DFT results

Calculations on ordered Ba1.5Sr1.5BPO3 [No. 187] with PBEsol+D3(BJ) (remark: doubtful: it includes the strain energy of another functional's geometry) yield an enthalpy of mixing ΔH_mix from the P63/mmc end members Sr3BPO3 and Ba3BPO3 of 16.86 meV per atom.